Relaxed structures from a DFT study of a Si dangling bond (backed by two Si and one Ge) near the interface of SiO2 on Si0.5Ge0.5(001) strained to Si

They can include metastable forms and reference structures, such as a clean host or a free molecule. Learned potentials proposed many of the starting structures, and made any amorphous part.

A reaction's end (FGe44H7O69Si89), relaxed in HSE06:
210
Lattice="10.8886 0 0 0 10.8886 0 0.5626 0.159 30.5215" pbc="T T T"
O 2.876 8.146 0.161
O 8.393 2.655 0.284
Si 4.411 4.145 0.632
Si 1.712 7.065 0.608
Si 3.947 9.31 0.639
Si 1.335 1.257 0.767
Si 7.294 1.526 0.767
Si 7.531 7.349 0.791
Si 9.18 9.105 0.805
Si 9.466 3.761 0.873
Si 2.824 5.389 1.89
Ge 5.728 2.786 2.05
Si 8.331 5.485 2.014
Ge 0.17 8.211 2
Ge 5.638 8.225 1.958
Si 2.819 10.856 2.027
Si 8.291 10.823 2.14
Ge 0.124 2.64 2.233
Ge 4.224 6.759 3.323
Ge 4.226 1.381 3.37
Si 1.557 4.093 3.427
Si 7.03 4.148 3.479
Ge 9.723 6.78 3.452
Si 1.509 9.541 3.462
Si 6.892 9.548 3.5
Ge 9.632 1.255 3.59
Si 2.902 2.76 4.806
Ge 5.569 5.423 4.843
Si 2.894 8.165 4.764
Si 8.315 8.186 4.808
Si 8.328 2.76 4.87
Ge 0.186 5.395 4.878
Ge 5.541 10.895 4.882
Ge 0.156 10.795 4.954
Ge 1.559 1.378 6.239
Ge 1.582 6.815 6.237
Ge 6.983 6.816 6.234
Si 4.166 9.506 6.232
Ge 6.97 1.39 6.262
Si 4.204 4.079 6.252
Si 9.671 4.061 6.271
Si 9.615 9.475 6.29
Si 8.308 5.401 7.629
Ge 5.584 8.207 7.643
Si 2.848 10.846 7.638
Ge 0.165 2.736 7.677
Ge 5.591 2.768 7.669
Si 2.878 5.414 7.656
Ge 0.155 8.163 7.656
Si 8.294 10.859 7.655
Ge 4.185 1.353 9.025
Ge 9.653 6.76 9.042
Ge 9.637 1.344 9.075
Si 1.552 4.076 9.063
Si 6.991 4.091 9.067
Ge 4.209 6.805 9.071
Si 1.515 9.525 9.055
Si 6.954 9.543 9.062
Si 8.302 8.165 10.4
Si 2.888 2.74 10.452
Si 8.305 2.75 10.478
Ge 5.608 5.412 10.477
Ge 11.036 5.377 10.461
Si 2.853 8.206 10.457
Ge 11.027 10.838 10.483
Ge 5.556 10.886 10.455
Si 9.595 9.477 11.82
Ge 1.562 1.353 11.858
Ge 6.914 1.401 11.884
Si 4.221 4.067 11.868
Si 9.659 4.063 11.885
Ge 1.539 6.778 11.853
Ge 7.007 6.812 11.873
Si 4.165 9.57 11.858
Ge 10.954 8.116 13.215
Ge 5.577 8.24 13.196
Si 8.22 10.797 13.175
Ge 11.063 2.723 13.261
Si 2.91 5.407 13.252
Si 8.338 5.409 13.285
Si 2.862 10.882 13.324
Ge 5.553 2.789 13.377
Ge 9.603 1.244 14.504
Si 1.586 4.072 14.642
Ge 4.259 6.847 14.622
Si 1.456 9.444 14.561
Si 7.012 4.146 14.738
Si 6.905 9.534 14.664
Ge 4.163 1.387 14.827
Ge 9.631 6.776 14.758
Si 10.926 10.713 15.865
Si 8.362 2.653 15.955
Si 2.796 8.162 15.968
Ge 11.124 5.381 16.074
Ge 5.807 5.707 16.113
Si 8.241 8.225 16.072
Si 3.003 2.989 16.21
Ge 5.609 10.873 16.174
O 1.063 0.857 16.611
Si 10.07 3.605 17.221
Si 4.219 4.591 17.343
Si 7.308 1.155 17.409
Si 1.821 6.57 17.387
Si 3.974 9.589 17.364
Si 9.419 9.736 17.35
Si 0.787 2.004 17.72
O 2.279 2.654 17.695
Ge 6.927 7.173 17.771
O 3.061 5.627 17.894
O 8.406 10.92 17.893
H 3.059 10.547 18.042
O 5.007 3.953 18.612
H 9.644 4.012 18.57
O 6.794 1.992 18.709
O 1.097 7.192 18.702
O 9.985 8.936 18.663
Si 5.326 8.546 18.908
O 11.195 1.258 19.067
Si 6.309 3.385 19.37
O 7.538 4.451 19.387
Si 10.628 7.659 19.432
O 9.589 6.403 19.459
Si 8.009 6 19.624
O 5.921 9.844 19.739
O 4.748 7.528 20.061
Si 10.913 1.266 20.653
O 5.827 3.096 20.867
O 11.041 8.152 20.913
O 9.326 1.208 21.025
O 0.661 2.629 21.207
O 7.716 6.294 21.198
Si 5.629 10.414 21.232
O 0.689 10.794 21.24
O 4.627 0.788 21.283
O 3.247 2.99 21.528
Si 4.698 2.342 21.734
Si 4.569 7.674 21.67
O 7.029 10.912 21.837
Si 10.922 9.45 21.869
O 1.575 4.99 21.96
O 3.047 7.276 22.031
Si 8.584 0.256 22.118
Si 1.777 3.37 22.098
O 4.935 9.206 22.067
O 9.338 9.715 22.098
O 5.543 6.691 22.492
Si 7.027 6.078 22.65
Si 2.318 6.104 22.871
O 6.959 4.521 23.098
O 5.2 2.509 23.265
O 0.764 9.185 23.271
O 8.731 0.919 23.574
O 1.531 2.829 23.595
O 3.459 5.267 23.652
O 7.807 6.873 23.808
O 1.343 6.749 23.978
Si 6.196 3.486 24.088
H 1.982 3.237 24.338
Si 0.649 8.123 24.479
O 10.005 7.811 24.782
O 7.217 2.567 24.931
Si 8.081 1.204 25.014
O 5.341 4.349 25.157
Si 3.926 5.112 25.176
Si 8.582 7.217 25.182
O 7.136 10.838 25.45
O 2.761 4.191 25.837
O 1.349 8.727 25.784
O 4.059 6.559 25.86
O 9.315 1.433 26.034
O 8.77 5.848 26.045
O 7.752 8.325 26.005
O 5.323 8.899 26.274
Si 6.808 9.562 26.401
H 2.914 10.593 26.41
O 0.77 2.677 26.693
Si 4.506 7.666 26.951
Si 2.16 9.466 26.966
Si 10.154 2.236 27.148
Si 2.058 3.543 27.137
O 9.349 3.607 27.476
Si 8.99 5.194 27.506
F 9.777 8.555 27.544
O 3.183 8.348 27.587
O 3.157 2.602 27.855
O 5.312 4.166 27.93
O 6.919 10.151 27.923
O 5.402 6.854 28.043
O 1.668 4.749 28.125
O 1.195 10.06 28.13
O 5.428 1.465 28.281
O 7.614 5.382 28.33
O 10.211 5.959 28.261
O 10.344 1.199 28.391
H 9.714 8.831 28.442
Si 4.605 2.83 28.531
Si 6.032 5.468 28.6
Si 6.189 0.223 29.004
Si 0.622 5.49 29.097
Si 11.069 10.83 29.111
O 9.982 9.749 29.726
O 1.426 6.694 29.821
O 5.122 10.221 29.841
H 7.81 7.28 29.878
O 7.288 0.886 29.983
O 4.446 3.146 30.113
O 10.98 4.425 30.179
O 5.773 5.392 30.207
H 2.503 2.285 30.285
O 0.909 0.407 30.461

A reaction's end (FGe44H7O69Si89), relaxed in HSE06:
210
Lattice="10.8886 0 0 0 10.8886 0 0.5626 0.159 30.5215" pbc="T T T"
O 2.865 8.177 0.159
O 8.348 2.691 0.274
Si 4.413 4.161 0.609
Si 1.711 7.073 0.57
Si 1.303 1.265 0.71
Si 3.914 9.351 0.654
Si 7.275 1.554 0.796
Si 9.4 3.823 0.848
Si 9.129 9.183 0.844
Si 7.427 7.466 0.891
Si 2.821 5.415 1.871
Si 2.776 0.011 2.017
Si 8.248 5.525 2.009
Ge 0.134 8.222 1.96
Ge 5.549 8.291 2.049
Ge 5.69 2.802 2.056
Ge 0.078 2.669 2.168
Si 8.268 10.885 2.193
Ge 4.192 1.398 3.376
Si 1.53 4.105 3.386
Ge 4.17 6.776 3.359
Ge 9.681 6.809 3.431
Si 1.472 9.552 3.436
Si 6.987 4.17 3.486
Si 6.865 9.6 3.542
Ge 9.623 1.319 3.603
Si 2.866 2.785 4.796
Ge 0.152 5.409 4.846
Si 2.844 8.191 4.774
Si 8.291 8.214 4.814
Ge 5.503 0.044 4.913
Si 8.297 2.799 4.881
Ge 5.536 5.445 4.857
Ge 0.135 10.818 4.939
Ge 1.537 1.395 6.235
Ge 1.533 6.831 6.231
Ge 6.959 6.84 6.238
Si 4.13 9.525 6.241
Ge 6.943 1.426 6.275
Si 4.166 4.099 6.254
Si 9.647 4.093 6.272
Si 9.591 9.507 6.288
Si 8.286 5.428 7.635
Ge 5.557 8.227 7.646
Si 2.821 10.869 7.645
Ge 5.56 2.798 7.678
Ge 11.028 2.755 7.671
Si 2.841 5.438 7.653
Ge 11.011 8.188 7.657
Si 8.267 10.884 7.657
Ge 4.162 1.372 9.031
Ge 9.628 6.785 9.049
Ge 9.614 1.365 9.077
Si 1.527 4.093 9.063
Si 6.968 4.116 9.072
Ge 4.181 6.822 9.069
Si 1.49 9.543 9.058
Si 6.929 9.563 9.063
Si 8.277 8.186 10.405
Si 2.866 2.759 10.454
Si 8.284 2.77 10.48
Ge 5.583 5.434 10.481
Ge 11.014 5.396 10.462
Si 2.833 8.224 10.459
Ge 5.535 10.905 10.459
Ge 11.003 10.856 10.486
Si 9.574 9.493 11.824
Ge 1.543 1.369 11.86
Ge 6.897 1.416 11.886
Si 4.202 4.082 11.871
Si 9.641 4.08 11.888
Ge 1.522 6.792 11.854
Ge 6.986 6.83 11.877
Si 4.147 9.585 11.862
Ge 10.936 8.128 13.215
Ge 5.562 8.258 13.203
Si 8.201 10.812 13.18
Ge 11.047 2.738 13.264
Si 2.894 5.422 13.256
Si 8.321 5.425 13.288
Si 2.845 10.897 13.327
Ge 5.538 2.804 13.379
Ge 9.589 1.255 14.506
Si 1.574 4.083 14.646
Ge 4.25 6.857 14.626
Si 1.441 9.453 14.559
Si 7.002 4.156 14.742
Si 6.893 9.547 14.673
Ge 4.152 1.399 14.829
Ge 9.62 6.786 14.763
Si 10.916 10.725 15.864
Si 8.353 2.663 15.96
Si 2.783 8.172 15.965
Ge 11.111 5.386 16.081
Ge 5.802 5.718 16.118
Si 8.237 8.239 16.079
Si 2.997 3.002 16.212
Ge 5.596 10.886 16.182
O 1.061 0.877 16.59
Si 10.062 3.608 17.233
Si 4.214 4.603 17.348
Si 7.299 1.168 17.415
Si 1.813 6.578 17.383
Si 3.96 9.595 17.364
Si 9.416 9.752 17.361
Si 0.788 2.005 17.718
O 2.276 2.662 17.698
Ge 6.93 7.179 17.779
O 3.053 5.638 17.896
O 8.397 10.933 17.9
H 3.048 10.544 18.056
O 5.003 3.969 18.621
H 9.633 4.011 18.583
O 6.794 2.012 18.715
O 1.093 7.205 18.698
O 9.979 8.951 18.676
Si 5.32 8.544 18.894
O 11.215 1.227 19.056
Si 6.307 3.404 19.378
O 7.533 4.473 19.41
Si 10.627 7.668 19.434
O 9.588 6.414 19.467
Si 8.01 6.018 19.653
O 5.915 9.841 19.724
O 4.755 7.519 20.05
Si 10.933 1.239 20.641
O 5.834 3.111 20.877
O 11.052 8.144 20.918
O 9.344 1.176 21
O 0.678 2.603 21.192
O 7.75 6.302 21.241
Si 5.641 10.399 21.223
O 0.712 10.777 21.249
O 4.657 0.784 21.291
O 3.262 2.955 21.554
Si 4.725 2.335 21.748
Si 4.577 7.663 21.657
O 7.051 10.872 21.817
O 1.603 4.963 21.924
Si 10.944 9.435 21.882
O 3.057 7.258 22.015
Si 8.6 0.239 22.104
Si 1.786 3.344 22.091
O 4.94 9.194 22.057
O 9.365 9.705 22.127
O 5.545 6.678 22.482
Si 7.036 6.102 22.686
Si 2.344 6.068 22.842
O 6.998 4.549 23.161
O 5.25 2.503 23.27
O 0.791 9.153 23.281
O 8.724 0.939 23.541
O 1.51 2.83 23.593
O 3.484 5.239 23.633
O 1.355 6.693 23.946
O 7.751 6.962 23.856
Si 6.228 3.48 24.115
H 1.943 3.256 24.337
Si 0.686 8.065 24.466
O 10.046 7.751 24.792
Si 8.113 1.185 25.004
O 7.236 2.545 24.96
O 5.339 4.319 25.175
Si 3.936 5.102 25.165
Si 8.607 7.206 25.205
O 7.215 10.789 25.456
O 2.748 4.215 25.833
O 4.085 6.556 25.832
O 1.401 8.63 25.779
O 9.38 1.398 25.983
O 8.742 5.786 25.987
O 7.965 8.341 26.174
O 5.455 8.825 26.241
Si 6.905 9.537 26.446
H 2.826 10.598 26.476
O 0.839 2.606 26.674
Si 4.582 7.635 26.931
Si 2.155 9.397 26.983
Si 10.215 2.179 27.114
Si 2.117 3.483 27.125
O 9.415 3.555 27.433
Si 9.058 5.14 27.437
O 3.273 8.352 27.569
O 3.268 2.559 27.769
O 5.428 4.141 27.93
O 10.371 5.931 28.012
O 5.474 6.802 28.003
O 6.951 10.15 27.951
O 1.069 9.848 28.106
O 1.734 4.604 28.206
O 10.374 1.131 28.345
O 5.498 1.46 28.303
O 7.73 5.338 28.335
Si 4.675 2.828 28.513
Si 6.141 5.45 28.601
Si 6.221 0.21 29.036
Si 0.669 5.476 29.034
Si 11.028 10.734 29.093
O 1.539 6.651 29.735
H 9.892 7.269 29.66
O 9.898 9.786 29.776
F 7.575 7.529 29.856
O 5.129 10.224 29.856
O 7.304 0.86 30.036
O 4.435 3.174 30.081
O 10.852 4.541 30.131
O 5.842 5.373 30.203
H 2.477 2.328 30.259
H 10.107 7.077 30.348
O 0.997 0.348 30.36
